With HLE17, we obtain for BaSrHf3O8 in Cm a mean electron mass of 1.89 electron masses.
Calculations on Ga₂NAs in R3m, rhombohedral (at 12 GPa) with DFT (LDA) yield a density of states within about 0.2 eV of the Fermi level of 0.143 states/eV per atom.
Calculations on Ge₂Sn₅C in Pmm2, orthorhombic with DFT-r2SCAN (remark: without LO-TO splitting) yield a top optical phonon of 538 cm⁻¹.
With DFT-PBEsol, we obtain for InGa₅P₃Sb₃ in P3m1, trigonal (biaxially strained by -3% in the (112̄0) plane, cell otherwise fixed) (remark: without LO-TO splitting) a top optical phonon of 375 cm⁻¹.